Computed values

1. trigonal FrRbAg2Te2 (space group No. 164): r2SCAN + SOC valence-band spin splitting Δv 0.00 meV, k-linear spin-splitting coefficient of the valence band 0.00 eV Å, conduction-electron spin splitting 0.00 meV, coefficient α of the linear-in-k spin splitting in the conduction band 0.00 eV Å
2. tetragonal Cs2RbMg2Br7 (space group No. 139): r2SCAN + SOC valence-band spin splitting Δv 0.00 meV, k-linear spin-splitting coefficient of the valence band 0.00 eV Å, conduction-electron spin splitting 0.00 meV, coefficient α of the linear-in-k spin splitting in the conduction band 0.00 eV Å
3. CdSbO2Cl (space group P21/m): r2SCAN + SOC valence-band spin splitting Δv 0.00 meV, k-linear spin-splitting coefficient of the valence band 0.00 eV Å, conduction-electron spin splitting 0.00 meV, coefficient α of the linear-in-k spin splitting in the conduction band 0.00 eV Å
4. monoclinic ZnBeS2 (space group No. 8): r2SCAN + SOC valence-band spin splitting Δv 0.00 meV, k-linear spin-splitting coefficient of the valence band 0.08 eV Å, conduction-electron spin splitting 0.00 meV
5. monoclinic BaPd2S4 (space group No. 11): r2SCAN + SOC valence-band spin splitting Δv 0.00 meV, k-linear spin-splitting coefficient of the valence band 0.00 eV Å, conduction-electron spin splitting 0.00 meV, coefficient α of the linear-in-k spin splitting in the conduction band 0.00 eV Å
6. monoclinic Cs3KAu2Bi2 (space group No. 6): r2SCAN + SOC valence-band spin splitting Δv 96 meV, conduction-electron spin splitting 64 meV, coefficient α of the linear-in-k spin splitting in the conduction band 0.88 eV Å
7. tetragonal AgScTe2 (space group No. 113): r2SCAN + SOC valence-band spin splitting Δv 0.00 meV, k-linear spin-splitting coefficient of the valence band 0.08 eV Å, conduction-electron spin splitting 0.00 meV
8. SrCeSiO5 (space group C2/c): r2SCAN + SOC valence-band spin splitting Δv 0.00 meV, k-linear spin-splitting coefficient of the valence band 0.00 eV Å, conduction-electron spin splitting 0.00 meV, coefficient α of the linear-in-k spin splitting in the conduction band 0.00 eV Å